Task: estimate the DD-RSH-CAM result for a F interstitial defect (Fᵢ) in LiNbO3-type lithium tantalate (remark: a lower state may be missing; the guest may have taken a host atom's site; this method missed its lab check).
Answer: transition level above valence band (+3/+2) 2.14 eV, transition level below conduction band (+3/+2) 4.48 eV, transition level above valence band (+2/+1) 2.44 eV, transition level below conduction band (+2/+1) 4.18 eV, transition level above valence band (+1/-1) 3.28 eV and transition level below conduction band (+1/-1) 3.35 eV

Task: estimate the rev-vdW-DF2 result for the reaction cyclo[C(CHCH2)CHCH(O)CHCHCH]* + O* → cyclo[C(CCH2)CHCH(O)CHCHCH]* + OH* on Mo(111).
Answer: C-H distance in the transition state (breaking bond) 1.49 Å, H-O distance in the transition state (forming bond) 1.25 Å, magnitude of the transition state's imaginary frequency (rigid slab) 1515 cm-1, net Bader charge on the adsorbate in the transition state -2.93 e and zero-point correction to the forward barrier -0.13 eV

Task: estimate the r2SCAN result for an O atom (bonded to 1 In, 1 Ga and 1 Zn; to 1 Ga and 2 Zn without the defect; 2.64 Å from the defect) at an O vacancy holding one H (charge +1; as H on metal; the missing O was bonded to 2 In and 2 Zn; nearest metals Zn at 1.7 Å, In at 2.3 Å, Zn at 2.4 Å, In at 2.8 Å and Zn at 4.3 Å) in a-InGaZnO₄ (low density, 5.24 g/cc) (remark: not checked against measurements; a learned potential made the glass; includes a lasting rearrangement of the glass; without the cell's charged background, about 0.2 eV higher per unit of positive charge; with the core hole its sign may differ).
Answer: initial-state O 1s binding-energy shift (relative to its element's mean in the defect-free film) -0.17 eV and initial-state O 1s binding-energy shift (relative to the same atom without the defect) -0.05 eV

Q: What does r2SCAN on r2SCAN+rVV10 geometries give for a Cl atom (bonded to Zr; one of 4 alike) of intact adsorbed ZrCl4 on alpha-quartz SiO₂(0001) bearing 9.7 geminal silanol groups per square nanometer (surface coverage 0.70 nm⁻²)?
A: The Bader charge of Cl (ground state) is -0.58 e, the Bader charge of Cl (with the core hole, counting its charge) is 0.10 e, the adsorbate's gain of Bader electrons with the core hole (which overstates the charge transfer) is 0.11 and the range of the initial-state Cl 2p3/2 shifts over the like atoms (highest less lowest) is 0.09 eV.

Q: What does PBEsol ΔSCF on HSE06 geometries give for a Si atom (bonded to 3 O at 1.62 to 1.65 Å; 1.4 Å from the defect's centre; 4.0 Å into the amorphous SiO2 from the interface at the Ga face (0001) of GaN) at an O vacancy (charge 0; 3.6 Å into the amorphous SiO2 from the interface at the Ga face (0001) of GaN) in a stack of SiO₂/GaN (polar faces) (remark: atoms' shifts narrowly missed their lab check; one small model of the interface; the frozen core made Si's shifts 12% too large in test molecules)?
A: The core-level Si 2p binding-energy shift (relative to the same atom without the defect) is -0.87 eV, the initial-state part of the Si 2p shift (relative to the same atom without the defect) is -0.17 eV and the final-state (screening) part of the Si 2p shift (relative to the same atom without the defect) is -0.70 eV.

Task: estimate the CCSD(T)//PBE0-D3(BJ) result for the gas-phase reaction Se(SiMe3)2 + H2O → Se(SiMe3)(OH) + SiHMe3 (remark: not checked against measurements).
Answer: reaction enthalpy at 298 K 199.3 kJ/mol

Task: estimate the r2SCAN+rVV10 result for the etch step (*C)3SiH + F2(g) → (*C)2SiHF + *CF (F2 breaking the Si-C back bond) on H-terminated 4H-SiC(0001) (one H per surface Si atom) (simulation box with 0.98 nm² in-plane area) (remark: a ligand bridges two atoms, which the equation doesn't show; on the hexagonally stacked one of this polytype's two terraces; charges from the smooth valence density).
Answer: total Bader charge of the atoms that came from the gas (after the step, with any gaseous product gone) -1.63 e

Task: estimate the rev-vdW-DF2 result for the elementary step cyclo[CH(SiI)CHCHCHCH]* → cyclo[CH(Si)CHCHCHCH]* + I* on the Co/Si-terminated CoSi(100) surface.
Answer: I-Si distance in the transition state (breaking bond) 4.62 Å, magnitude of the transition state's imaginary frequency (rigid slab) 31 cm-1, net Bader charge on the adsorbate in the transition state -0.31 e and zero-point correction to the forward barrier -0.02 eV

Task: estimate the HSE06 result for a Zn-on-Si substitution (Zn_Si) in sinoite (disilicon dinitride oxide) (charge 0, spin 1, about C1 symmetry, nucleus: N with 2 Si at 1.66 to 1.67 Å and 1 Zn at 1.92 Å, 3.03 Å from the atom with the most spin).
Answer: isotropic ¹⁴N hyperfine coupling a 6.63 MHz, axial ¹⁴N hyperfine coupling b (A∥ = a + 2b) 1.65 MHz, quadrupole coupling eQVzz/h of ¹⁴N -1.86 MHz, field-gradient asymmetry η 0.15, net spin on the atom (in its Voronoi cell) 0.062 electrons and net s spin on the atom (in its PAW sphere) 0.005 electrons

Task: estimate the rev-vdW-DF2 result for the reaction ScCp2Cl* + AlH2* → ScCp2* + AlH2Cl* on Al/Sc-terminated Al3Sc(111) (remark: this method missed its lab check).
Answer: activation barrier from the separately adsorbed reactants 0.60 eV

Q: What does r2SCAN+rVV10 give for polar orthorhombic HfO₂ containing Sn on 3.12% of cation sites and uncompensated V_O on 3.12% of O sites (relaxed lattice parameters and positions (zero stress), one Hf₃₁SnO₆₂ SQS, no configurational averaging) (remark: not checked against measurements)?
A: The mean static permittivity (at fixed strain) is 21.6, the mean optical permittivity is 5.01, the static permittivity along the long axis a (at fixed strain) is 19.4, the static permittivity along b (at fixed strain) is 22.6 and the static permittivity along the polar axis c (at fixed strain) is 22.8.

Task: estimate the r2SCAN with semicore states result for an In atom (bonded to 5 O at 2.06 to 2.23 Å) in In-Ga-Zn oxide (amorphous, 2:2:1 metal atomic ratio) (non-defective cell, melt-quench realization 3) (remark: such values missed their lab check, which had only other elements; a learned potential made the glass).
Answer: quadrupole coupling C_Q of ¹¹⁵In -177 MHz